Simulation summary

formula  symmetry  case  method  result
PbGeTi2O6  P4/mmm  -  GGA-PBEsol  K_0 193 GPa
calcium aluminum zirconium oxide CaAl2ZrO6  R32  at a pressure of 4.5 GPa  HSE06@PBE  calculated band gap E_g 5.74 eV